Simulation summary

InP, Se_P-Be_In complex, in the q = 0 charge state / r²SCAN (remark: such values missed their lab check, which had only other elements; one k-point can split like atoms by about 0.3 eV) / average change in phosphorus 2p binding energy from its perfect-crystal value for 3 atoms 2.8 Å from the defect center (initial-state approximation) -0.17 eV / average change in indium 3d binding energy from its perfect-crystal value for 3 atoms 3.4 Å from the defect center (initial-state approximation) 0.35 eV / average change in indium 3d binding energy from its perfect-crystal value for 5 atoms 4.2 Å from the defect center (initial-state approximation) -0.01 eV / average change in indium 3d binding energy from its perfect-crystal value for 3 atoms 5.0 Å from the defect center (initial-state approximation) -0.06 eV / average change in phosphorus 2p binding energy from its perfect-crystal value for 2 atoms 5.4 Å from the defect center (initial-state approximation) 0.10 eV
reaction Cu(hfac)(cod)* → Cu(cod)* + hfac* on Al-terminated θ-CuAl2(001) precovered with 1.6 hfac per nm², 1.83 nm² cell, cod: 1,5-cyclooctadiene, hfac: hexafluoroacetylacetonate / harmonic transition-state theory on r2SCAN+rVV10//rev-vdW-DF2 (remark: the same calculation in rev-vdW-DF2 missed its lab check on clean surfaces' barriers; the surface itself rearranges; the layer rearranges into a higher form than its reference, and a lower one may exist; an adsorbed state may be short-lived; it may split as it lands; the barrier may be far too high, as the path may not begin at the reactant's lowest pose; may be too fast, as any rise to the separated fragments isn't counted) / log10 k_fwd (s⁻¹) at 200 °C 3.1 / log10 k_fwd (s⁻¹) at 300 °C 5.0 / log10 k_fwd (s⁻¹) at 400 °C 6.2
ordered Hf0.5Zr0.5O2 (Pc, #7), N_O-Al_Zr complex, polar orthorhombic phase, Hf and Zr in alternate (001) planes, charge +1, spin 1/2, on the O site with 1 Hf and 2 Zr at a mean 2.11 Å, about C1 symmetry, nucleus: Zr with 7 O at 2.09 to 2.31 Å, 3.13 Å from the atom with the most spin / r2SCAN on HSE06 geometries / ⁹¹Zr quadrupole coupling constant CQ 22.9 MHz / net spin within the atom's Voronoi cell 0.009 electrons
third transition state in the aqueous cleavage of the Si-N bond of Si(NH2)3-N(SiH3)2 (a cluster model of silicon nitride) by HF with H3PO4, 3 further explicit waters, etchant at 1 mol/L, its parts already together, associative path; at this point: Si-O forms and H transfer / B3LYP-D4/C-PCM / internuclear distance of the scissile Si–N bond to the leaving group 1.756 angstrom / absolute value of the imaginary frequency 48 cm-1 / d(Si–O) of the forming bond 2.646 angstrom / entering group–reaction centre–leaving group angle 170 °
a free-standing (101) film of 6 cation layers cut from tetragonal (P42/nmc) ZrO2, indexed on a 3.6 × 3.6 × 5.2 Å cell, bare, doped with 2 Dy for Zr and 1 O vacancy per 45 Å² cell, dopants in the middle layers / one-shot HSE06 on r2SCAN+rVV10 orbitals and geometries (remark: not checked against measurements; the doped film is only metastable; the k-mesh can miss a band edge; 4f levels left out) / surface ionization potential on the side where the vacuum level lies higher 7.88 eV / ionization energy (IE) on the side with the lower vacuum energy 7.84 eV / electron affinity χ on the side with the higher vacuum level 2.40 eV / EEA on the low-vacuum-level side of the slab 2.36 eV / calculated energy gap (counting any surface states) 5.48 eV
a 6-atom Mn cluster on bare β-Mo2N(001), lowest heaped or upright form / GGA-PBEsol / min. d(Mn–Mn), intracluster 2.34 angstrom / nearest-neighbour distance to surface N 1.89 angstrom / cluster charge by Bader (QTAIM) partitioning 0.76 e / net spin magnetization of the cluster by Hirshfeld partitioning 13.8 Bohr magnetons / adhesion energy of the cluster to the support, without cluster relaxation energy (positive = attractive) 13.58 eV
single phosphorus atom on the (111) face of platinum / RPBE (remark: the same calculation in r2SCAN+rVV10 missed its lab check on barriers) / minimum activation energy for surface diffusion by hopping 0.518 eV
H interstitial near the Al2O3/In0.5Ga0.5As(110) interface, 0.1 Å into the amorphous Al2O3 from interface 2, the lower (110) face of In0.5Ga0.5As against Al2O3, bonded to 1 As at charge +1, bonded to 1 As at charge -1 / TASK (remark: one site in one model; not converged with the cell's size; the same calculation in HSE06 missed its lab check) / effective U for charge state 0 -1.80 eV
monatomic chlorine adsorbed on the Si-terminated (112) facet of tetragonal-phase MoSi2 after adsorption of 16.9 fluorine atoms per square nanometer, A = 1.24 nm² / RPBE//rev-vdW-DF2 (remark: the same calculation in rev-vdW-DF2 missed its lab check on clean surfaces; the surface itself rearranges; the layer rearranges into a higher form than its reference, and a lower one may exist; the layer has a lower arrangement that the search missed; may include a further rebuilding of the surface) / ΔE_ads (negative for stable adsorption) -1.60 eV / change in E_ads with respect to the pristine surface (positive = less strongly bound) 1.85 eV
GeTe (R3m, #160), polar rhombohedral structure, in biaxial tension in (11-20), equal strains in the plane, free along its normal / HSE06 on r2SCAN geometries (remark: not checked against measurements; a rough estimate, from a coarse k-mesh; in r2SCAN an instability sets in before the peak) / ideal biaxial tensile strength (estimated at the r2SCAN strain of maximum stress) 3.70 GPa
one Cl atom on free-standing monolayer h-BN with a four-atom hole (one N and its three neighbours) whose 6 rim atoms each carry one H, in the landing configuration / r2SCAN+rVV10 (remark: within the noise) / 3rd highest harmonic vibrational frequency of the guest (sheet fixed) 20 cm-1
wurtzite GaN (P63mc), Au on Ga's site, charge 0, spin 1, about Cs symmetry, nucleus: Ga with 4 N at 1.94 to 1.95 Å, 3.23 Å from the atom with the most spin / r2SCAN on HSE06 geometries (remark: the ground state is unsure; the isotropic part lacks core polarization; in a test radical the isotropic part was over 25% off the all-electron value) / isotropic hyperfine parameter a(⁶⁹Ga) -26.0 MHz / axial hyperfine coupling constant b of ⁶⁹Ga (with A∥ = a + 2b) 1.07 MHz
α-cristobalite SiO2(101) with a single-silanol density of 4.9 nm⁻², reaction O-AlEt2* + H2O2 → O-AlEt(OOH)* + C2H6 (co-reactant's ligand exchange; following O-H* + AlEt3 → O-AlEt2* + C2H6; the grafted Al is bonded to one O and one OH of the surface), simulation cell of area 1.63 nm² / HSE06-D3(BJ)//r2SCAN+rVV10 with a ωB97M-V cluster correction (remark: r2SCAN+rVV10 missed its lab check on barriers) / forward barrier from the adsorbed state 0.97 eV / E(TS) − E(separated reactants) 0.11 eV / reverse activation energy relative to the adsorbed products 1.40 eV
amorphous In-Zn oxide (In:Zn = 5:1), O atom (bonded to 3 In and 1 Zn at 1.98 to 2.39 Å), defect-free, quenched sample 3 / r²SCAN (remark: such values missed their lab check; a learned potential made the glass) / C_Q (e²qQ/h) of ¹⁷O 1.63 MHz / quadrupolar asymmetry 0.30
unimolecular gas-phase decomposition of Mn(CF3)(CO)4 to Mn(CO)4 + CF3 / B2GP-PLYP-D3(BJ)//ωB97X-D3(BJ) (remark: not checked against measurements; a ground state's spin is unsure; spin-contaminated) / ΔE_diss(0 K) 2.91 eV
metathesis reaction Si(CH2CH3)3(CH3) + Zn(C2H5)2 → Si(CH2CH3)4 + Zn(C2H5)(CH3) in the gas phase / r2SCAN-D4//ωB97X-D3(BJ) (remark: not checked against measurements) / enthalpy of activation at 298 K (singlet pathway, from separated reactants) 190.0 kJ/mol
In-Ga-Zn oxide (amorphous, 1:2:1 metal atomic ratio), O atom (neighbours Ga at 1.82 Å (which has 3 O), Ga at 1.87 Å (4 O), In at 2.38 Å (5 O); 2.36 Å from the defect) at an O vacancy holding one H (charge +1; as H on metal; the missing O was bonded to 1 In and 2 Ga; nearest metals Ga at 1.9 Å, In at 2.1 Å, Ga at 2.4 Å, Zn at 2.8 Å and In at 3.6 Å) / r²SCAN (remark: not checked against measurements; a learned potential made the glass; without the cell's charged background, about 0.2 eV higher per unit of positive charge; with the core hole its sign may differ) / O 1s XPS binding energy shift (initial-state approximation) referenced to the mean of all O sites in the defect-free film 0.85 eV / O 1s BE shift (initial state only, same atom, defective minus pristine) 0.77 eV
hydroxylated hexagonal La2O3(0001) surface with 10.0 OH/nm², reaction O-La(iPrCp)2* + H2O → O-La(iPrCp)(OH)* + iPrCpH (co-reactant's ligand exchange; following O-H* + La(iPrCp)3 → O-La(iPrCp)2* + iPrCpH; the grafted La is bonded to one O and two OH of the surface), surface supercell of 1.20 nm² / transition-state theory on rev-vdW-DF2//r2SCAN+rVV10 (remark: r2SCAN+rVV10 missed its lab check on barriers; the barrier may be largely the molecule's release from another site; the products lie above the transition state) / log10 of the rate constant in s⁻¹ from the adsorbed state at 300 °C 8.1 / log10 of the rate constant in s⁻¹ from the adsorbed state at 400 °C 8.8
bare Cu2O(111), O atom (in C5HF6O2; bonded to C, and to Cu of the surface; one of 2 alike) of reacted hexafluoroacetylacetone (enol) (split into C5HF6O2 (on Cu) and H (on O)), coverage 0.81 per nm² / PBEsol ΔSCF on r2SCAN+rVV10 geometries (remark: its lab check passed, but had no case like this; another termination may be more stable; the surface is metastable, as it has a lower form; includes a rearrangement of the slab; other products may be lower; less sure, as electrons probably drifted into a level that the hole pulls down) / O 1s core-level binding energy (CLBE, from the surface's pre-adsorption vacuum level, aligned to one measured peak) 537.38 eV / O 1s chemical shift referenced to the substrate's own O 1s line 1.37 eV
Ge(100)-(2×1) surface with every surface dimer terminated by one H per atom, etch step (*Ge)GeF3 + F(g) → *Ge• + GeF4(g) (F• breaking the last Ge-Ge back bond; once the site has reacted with 2 HF), cell area 1.28 nm² / HSE06-D3(BJ)//r2SCAN+rVV10 (remark: this method missed its lab check on barriers; a barrierless path may exist; its electronic state is in doubt; semilocal DFT tends to lower or remove radicals' barriers) / activation barrier from the start of the path 0.14 eV / energy of the TS referenced to the separated reactants -2.59 eV / reverse activation energy from the adsorbed products 0.20 eV / max_(i<j) (Ej − Ei) along the reaction path, including desorption 0.38 eV
hydroxylated (-111) surface of monoclinic ZrO2, with 4.5 bridging OH per square nanometre, ordered monolayer of the silanetriol C8H20O3Si (O-H* + R-Si(OH)3 → O-Si(OH)2R* + H2O, R = octyl) / optB88-vdW on rev-vdW-DF2 geometries (remark: this kind of calculation missed its lab check; the silanes aren't cross-linked; at one density or more, includes a rearrangement of the surface; at one density or more, protons moved, so the layer isn't quite the equation's product) / molecular surface concentration (2.25 or 4.51, whichever has the lower energy per molecule) 2.25 molecules/nm²
amorphous In-Ga-O with In:Ga = 1:5, Ga atom (neighbours O at 1.83, 1.84, 1.99 and 2.26 Å; H at 1.57 Å; nearest metal In at 3.05 Å; 1.57 Å from the defect) at interstitial H (charge -1; as H on metal; nearest metals Ga at 1.6 Å, In at 2.1 Å, Ga at 3.0 Å, Ga at 3.0 Å and Ga at 3.3 Å) / r2SCAN ΔSCF (remark: not checked against measurements; a learned potential made the glass; usually not the lowest form at this charge; without the cell's charged background, about 0.2 eV higher per unit of positive charge) / Ga 2p core-level binding energy shift relative to the Ga average in the defect-free film -0.53 eV
p(2×1)-O/Mo(110) (0.5 ML, threefold hollow), C atom (bonded to 2 F, and to 2 Mo of the surface) of intact adsorbed CF2, at a coverage of 0.89/nm² / r2SCAN+rVV10 / smallest bonded C–F distance 1.34 angstrom / largest bond length d(C–F) 1.44 angstrom / shortest adsorbate–surface C–Mo distance 2.11 angstrom / longest C–Mo bond length to the surface 2.15 angstrom / Δz above the uppermost heavy atom of the adsorbate-free surface 0.5 angstrom
tetragonal SrTiO3 (I4/mcm), Mg on Ti's site next to a vacancy of O, charge +1, spin 1/2, on the O site with 4 Sr and 2 Ti at a mean 2.49 Å, about C1 symmetry, nucleus: Sr with 11 O at 2.60 to 2.84 Å, 2.6 Å from the atom with the most spin / DD-PBE0 on HSE06 geometries (remark: this charge is never the stable one; some of the distortion may be the host's own; the isotropic part lacks core polarization) / isotropic ⁸⁷Sr hyperfine coupling constant 5.12 MHz / dipolar hyperfine coupling constant T of ⁸⁷Sr (A∥ = a_iso + 2T) -0.34 MHz
beta-Ga2O3 (C2/m, #12), V_Ga-Hf_Ga complex, 4-fold O-coordinated Ga site (mean distance 1.84 Å) and 4-fold O-coordinated Ga site (mean distance 1.84 Å), total magnetic moment 1 μB for q = -1 and 0 μB for q = -2, metastable configuration for q = -2 / HISS + one-dimensional multiphonon theory with HSE06 coupling (remark: it has rearranged away from the named sites; one charge is never the lowest (negative U); such values missed their lab check badly, and real capture can be far faster) / direct nonradiative multiphonon electron capture cross section at T = 300 K, initial charge state -1 5.1e-20 cm²
bare RuAl(110) surface, ordered monolayer of the carboxylic acid C13H10O2 (R-COOH → RCOO* + ½ H2, R = biphenyl-4-yl) / BEEF-vdW on rev-vdW-DF2 geometries (remark: this kind of calculation missed its lab check; r2SCAN+rVV10's magnetism here may be an artefact) / molecular surface concentration (3.19 or 3.99, whichever has the lower energy per molecule) 3.99 molecules/nm²
gas-phase dissociative ionization e⁻ + MoO2H(iPr-amd) → Mo(O)H(iPr-amd)⁺ + O + 2 e⁻, iPr-amd: N,N'-diisopropylacetamidinato / B2GP-PLYP-D3(BJ)//ωB97X-D3(BJ) (remark: not checked against measurements) / thermochemical threshold at 0 K 12.95 eV
VSi2 (P6_222, #180), C40-type, [0001] tensile loading, transverse and shear stresses relaxed / r²SCAN (remark: run without spin, though a magnetic state lies lower at the highest stress) / lowest phonon frequency at 17.5% tensile strain (small-supercell wavevectors, translational modes excluded, negative if imaginary) -0.51 THz
hydroxylated bixbyite Y2O3(111), with 3.1 bridging OH per nm², after replacing 1.0 OH per nm² by Br, reaction OH(surface) + HBr(g) → Br(surface) + H2O(g), 1.94 nm² cell / HSE06//r2SCAN+rVV10 (remark: not checked against measurements) / average reaction energy from zero to this coverage -1.21 eV / mean energy change of the reaction on going from 0.5 nm⁻² to this coverage -1.19 eV
ZnGaInO4 (P2/m, #10), F_i-Li_Zn complex, Ga/Zn row ordering, +1 charge state, spin-3/2, near-C1 symmetry / HSE06 / total net spin on fluorine atoms 0.05 electrons / total net spin on gallium atoms -0.05 electrons / total net spin on indium atoms -0.01 electrons / total net spin on lithium atoms 0.00 electrons / total net spin on oxygen atoms 2.98 electrons / total net spin on zinc atoms 0.04 electrons
bare Rh(111), Cl atom (in Cl3Si; bonded to Si, and to Rh of the surface; one of 2 alike) of the adsorbed product of the step SiCl4 → SiCl3* + Cl*, coverage 1.01 per nm² / PBEsol ΔSCF on r2SCAN+rVV10 geometries (remark: not checked against measurements; the product may have lower forms) / Cl 2p3/2 BE shift (after adding the work function of the surface without adsorbates, reference: Cl attached to Si in SiCl4 vapor) -2.37 eV
SiClI2 surface species on NiSi(010) with Ni and Si in the outermost layer (axis lengths b < a < c) / r2SCAN+rVV10//rev-vdW-DF2 (remark: the same calculation in rev-vdW-DF2 missed its lab check) / formation energy with HCl(g), SiH4(g), HI(g) and H2(g) as reference species -3.95 eV